Simulation summary

## non-crystalline HfO₂ with 6.7 surface OH groups per square nanometer, reaction O-H* + ZnEt2 → O-ZnEt* + C2H6 (ZnEt2 = diethylzinc) at a full inhibitor layer of butanethiol (bound by BuSH + OH* → C4H9S* + H2O; 3.3 per nm²), 1.19 nm² slab cell, gas phase at 10 Pa
transition-state theory on rev-vdW-DF2//r²SCAN+rVV10 results
remark: not checked against measurements; one patch of a glass that a learned potential made; with estimated vibrations
log10 of the net rate per site in s⁻¹, ignoring competing reactions (150 °C): 0.0
log10 of the net rate per site in s⁻¹, ignoring competing reactions (250 °C): -0.3
log10 of the net rate per site in s⁻¹, ignoring competing reactions (350 °C): -0.4